| Compound | Space group | Theory | Magnetic moment per atom [Bohr magnetons per atom] |
|---|---|---|---|
| NbSi | Cmcm, No. 63 | r2SCAN | 0.00 |
| kesterite Cu2BeSnSe4 | - | r2SCAN | 0.00 |